{"compound": "H-doped SnO2 (P42/mnm, 1.56% of O sites substituted, 8.6×10²⁰ cm⁻³)", "system": "periodic array of neutral dopants, at the undoped r2SCAN lattice, no spin-orbit coupling", "method": "HSE06 on r2SCAN geometries", "remark": "not checked against measurements", "number of free electrons per dopant": 1, "theoretical band gap of the undoped host [eV]": 2.827}
{"compound": "aqueous conversion of [Ti(C2O4)2(OH)2]²⁻ (distorted octahedral, singlet, ligand bound by 4 carboxyl O) to [TiO(C2O4)2]²⁻ (square pyramidal, singlet, ligand bound by 4 carboxyl O)", "system": "balanced by liquid water; ligand, in any protonation state: oxalate", "method": "r2SCAN-D4/SMD//B3LYP-D4 with no outer waters", "remark": "not checked against measurements", "standard Gibbs energy change at 25 °C [kJ/mol]": 20.9}
{"compound": "3C-silicon carbide", "space_group": "F-43m", "system": "interstitial nitrogen (N_i), 3C polytype, charge 0, spin 1/2, about C2v symmetry, nucleus: Si with 4 C at 1.79 to 1.90 Å, 1.79 Å from the atom with the most spin, mean of 2 alike", "method": "HSE06 hybrid DFT", "net spin on the atom (in its Voronoi cell) [electrons]": 0.010, "net s spin on the atom (in its PAW sphere) [electrons]": -0.004, "net p spin on the atom (in its PAW sphere) [electrons]": -0.011, "net d spin on the atom (in its PAW sphere) [electrons]": 0.014}
{"compound": "the gas-phase reaction TaF4(NEtMe) → TaF4(NHMe) + C2H4", "method": "transition-state theory on PBE0-D3(BJ)", "remark": "not checked against measurements", "log10 of the high-pressure rate constant in s⁻¹ (200 °C)": -18.5, "log10 of the high-pressure rate constant in s⁻¹ (300 °C)": -12.8, "log10 of the high-pressure rate constant in s⁻¹ (400 °C)": -8.8}